Calculated properties

compound & system & theory & remark & result \\
\hline
a parallel bilayer of WSi2N4 midway between AbBcBbA BcCaCcB and AbBcBbA CaAbAaC stacking & at -2% biaxial strain, sites lettered from the bottom, anions in capitals & r2SCAN+rVV10 & not checked against measurements & E_rel vs. AbBcBbA BcCaCcB stacking 10.90 meV per unit cell; interlayer separation measured between the facing planes of atoms 3.071 angstrom \\
bilayer of MoSiGeN4 (N-Si-N-Mo-N-Ge-N from the bottom) on MoSi2N4 in AbBcBbA CaAbAaC stacking & stacking order: bottom → top, anions: uppercase, in-plane lattices: strained to match & LDA & not checked against measurements & E_rel vs. AbBcBbA BcCaCcB stacking 0.02 meV per unit cell; interlayer separation measured between the facing planes of atoms 2.994 angstrom; electrostatic potential jump from the vacuum below to the vacuum above -718.1 mV; interlayer C-mode frequency (rigid-layer approximation) 16.5 1/cm; out-of-plane rigid-layer mode frequency 26.8 1/cm \\
bilayer of WSiGeN4 (N-Si-N-W-N-Ge-N from the bottom) in AbBcBbA CaAbAaC stacking & stacking sequence read from the bottom up, capital letters denote anions & LDA & not checked against measurements & E_rel vs. AbBcBbA BcCaCcB stacking -6.61 meV per unit cell; interlayer separation measured between the facing planes of atoms 2.893 angstrom; electrostatic potential jump from the vacuum below to the vacuum above -1146.9 mV; interlayer C-mode frequency (rigid-layer approximation) 15.5 1/cm; out-of-plane rigid-layer mode frequency 22.8 1/cm \\
halfway point between AbBcBbA BcCaCcB and AbBcBbA CaAbAaC stacking in a parallel bilayer of WGe₂N₄ & stacking sequence read from the bottom up, capital letters denote anions & LDA & not checked against measurements & E_rel vs. AbBcBbA BcCaCcB stacking 14.29 meV per unit cell; interlayer separation measured between the facing planes of atoms 2.971 angstrom \\